First-principles data

Task: estimate the DFT (PBE) result for Al2GeSiO7 (Cm).
Answer: density 3.735 g cm⁻³, mean nearest-neighbour distance 1.714 Å, a-axis length 6.429 Å, b-axis lattice constant 7.890 Å, c-axis length 4.969 Å and cell angle beta (conventional cell) 109.9 degrees

Q: What does r2SCAN meta-GGA give for cubic AlIr3 (Pm-3m)?
A: The density is 17.74 g cm⁻³, the mean nearest-neighbour distance is 2.713 Å, the a-axis length is 3.837 Å and the ⟨d⟩ from the Al site to its 12 NNs is 2.713 Å.

Q: What does DFT (PBEsol) give for trigonal ZrSi3O8 (P3m1)?
A: The density is 2.105 g cm⁻³, the mean nearest-neighbour distance is 1.642 Å, the a-axis length is 5.444 Å, the c-axis length is 9.327 Å and the ⟨d⟩ from the Zr site to its 4 NNs is 1.919 Å.

Q: What does DFT-LDA give for Ta2O5 (Cmmm)?
A: The density is 7.769 g cm⁻³, the mean nearest-neighbour distance is 1.921 Å, the a-axis length is 3.810 Å, the b-axis lattice constant is 12.92 Å, the c-axis length is 3.837 Å and the minimum pair distance r_min around Ta sites is 1.889 Å.
Experiment gives Ta2O5 (α, tetragonal) a density of 8.53 g/cm³ (X-ray).

Task: estimate the DFT (PBE) result for Pt.
Answer: density 20.75 g cm⁻³, mean nearest-neighbour distance 2.805 Å, a-axis length 3.967 Å and ⟨d⟩ from the Pt site to its 12 NNs 2.805 Å
Experimentally, it has a density of 21.37 g/cm³ (298 K) and a = 3.923 Å (cubic, 300 K).

Q: What does r2SCAN meta-GGA give for orthorhombic TiSnSr2O6 (Pmm2)?
A: The density is 5.692 g cm⁻³, the mean nearest-neighbour distance is 2.107 Å, the a-axis length is 3.997 Å, the b-axis lattice constant is 7.957 Å, the c-axis length is 4.017 Å and the ⟨d⟩ from the Sn site to its 6 NNs is 2.021 Å.

Task: estimate the r2SCAN meta-GGA result for rhombohedral GaBPAs (R3m).
Answer: density 4.570 g cm⁻³, mean nearest-neighbour distance 2.096 Å, a-axis length 3.618 Å, c-axis length 17.92 Å and ⟨d⟩ from the B site to its 4 NNs 2.135 Å

Task: estimate the DFT (PBEsol) result for rhombohedral Hf4S7Se (R3m).
Answer: density 6.250 g cm⁻³, mean nearest-neighbour distance 2.544 Å, a-axis length 7.280 Å, c-axis length 17.67 Å and ⟨d⟩ from the Hf site to its 6 NNs 2.551 Å

Q: What does DFT (PBE) give for Mn6Mg2CN (P4/mmm)?
A: The density is 5.831 g cm⁻³, the mean nearest-neighbour distance is 2.080 Å, the a-axis length is 3.859 Å, the c-axis length is 7.729 Å and the ⟨d⟩ from the Mg site to its 12 NNs is 2.730 Å.

Task: estimate the DFT (PBEsol) result for monoclinic W4Ta (C2/m).
Answer: density 19.00 g cm⁻³, mean nearest-neighbour distance 2.727 Å, a-axis length 13.08 Å, b-axis lattice constant 4.486 Å, c-axis length 2.757 Å and cell angle beta (conventional cell) 97.96 degrees

Q: What does DFT (PBEsol) give for Hf2ZrO6 (P-3m1)?
A: The density is 9.352 g cm⁻³, the mean nearest-neighbour distance is 2.183 Å, the a-axis length is 3.571 Å, the c-axis length is 8.749 Å and the ⟨d⟩ from the Zr site to its 8 NNs is 2.192 Å.

Task: estimate the DFT (PBEsol) result for hexagonal Ti4TaN5 (P-6m2).
Answer: density 7.498 g cm⁻³, mean nearest-neighbour distance 2.142 Å, a-axis length 2.888 Å, c-axis length 13.56 Å and ⟨d⟩ from the Ti site to its 6 NNs 2.142 Å

Q: What does DFT (PBE) give for rhombohedral ZrZn3Cs2F12 (R-3m)?
A: The density is 4.043 g cm⁻³, the mean nearest-neighbour distance is 2.132 Å, the a-axis length is 7.479 Å, the c-axis length is 19.87 Å and the ⟨d⟩ from the Zn site to its 4 NNs is 2.002 Å.

Task: estimate the r2SCAN meta-GGA result for monoclinic AlScY2N4 (Cm).
Answer: density 5.056 g cm⁻³, mean nearest-neighbour distance 2.143 Å, a-axis length 10.77 Å, b-axis lattice constant 3.226 Å, c-axis length 5.827 Å and cell angle beta (conventional cell) 97.23 degrees

Task: estimate the DFT (PBEsol) result for NbZrN2 (P-6m2).
Answer: density 7.969 g cm⁻³, mean nearest-neighbour distance 2.215 Å, a-axis length 3.042 Å, c-axis length 5.517 Å and ⟨d⟩ from the Nb site to its 6 NNs 2.196 Å

Task: estimate the DFT (PBEsol) result for rhombohedral NiIrV2Si2 (R3m).
Answer: density 7.875 g cm⁻³, mean nearest-neighbour distance 2.368 Å, a-axis length 3.937 Å, c-axis length 19.27 Å and ⟨d⟩ from the Ir site to its 8 NNs 2.447 Å

Task: estimate the DFT (PBE) result for orthorhombic CoIrRhTa (Pmmm).
Answer: density 15.83 g cm⁻³, mean nearest-neighbour distance 2.699 Å, a-axis length 3.785 Å, b-axis lattice constant 3.849 Å, c-axis length 3.852 Å and ⟨d⟩ from the Rh site to its 12 NNs 2.707 Å

Task: estimate the DFT (PBE) result for trigonal Zn3HgTe4 (P3m1).
Answer: density 6.019 g cm⁻³, mean nearest-neighbour distance 2.702 Å, a-axis length 4.440 Å, c-axis length 14.66 Å and ⟨d⟩ from the Hg site to its 4 NNs 2.825 Å

Task: estimate the DFT (PBEsol) result for monoclinic Mg3Cd3S5Se (Cm).
Answer: density 3.709 g cm⁻³, mean nearest-neighbour distance 2.477 Å, a-axis length 20.05 Å, b-axis lattice constant 4.109 Å, c-axis length 7.110 Å and cell angle beta (conventional cell) 96.75 degrees

Q: What does rev-vdW-DF2 give for trigonal PtSi2C2Sn (P3m1)?
A: The density is 7.954 g cm⁻³, the mean nearest-neighbour distance is 2.030 Å, the a-axis length is 3.102 Å, the c-axis length is 9.871 Å and the Pt-site bond distance averaged over the first neighbor shell is 2.363 Å.

Task: estimate the r2SCAN meta-GGA result for cubic Au3Y3Sb4 (I-43d) (ε_biax = +1.2% in the (001) plane).
Answer: density 9.058 g cm⁻³, mean nearest-neighbour distance 2.863 Å, d_min(Sb–first shell) 2.784 Å, first-shell Sb bond distance (max.) 2.804 Å and out-of-plane strain normal to (001) -0.954 %
As measured, unstrained Au3Y3Sb4 (I-43d) has a density of 9.35 g/cm³ (directly measured density).

Task: estimate the PBE+D3(BJ) result for hexagonal ScB5N6 (P-62m).
Answer: density 2.684 g cm⁻³, mean nearest-neighbour distance 1.508 Å, a-axis length 4.624 Å, c-axis length 6.116 Å and ⟨d⟩ from the Sc site to its 3 NNs 1.951 Å

Q: What does DFT (PBEsol) give for hexagonal WTiN2 (P-6m2)?
A: The density is 11.07 g cm⁻³, the mean nearest-neighbour distance is 2.139 Å, the a-axis length is 2.843 Å, the c-axis length is 5.565 Å and the ⟨d⟩ from the W site to its 6 NNs is 2.127 Å.

Q: What does DFT (PBE) give for tetragonal GaIn2As3 (I-4m2)?
A: The density is 5.251 g cm⁻³, the mean nearest-neighbour distance is 2.597 Å, the a-axis length is 4.271 Å, the c-axis length is 18.17 Å and the ⟨d⟩ from the As site to its 4 NNs is 2.619 Å.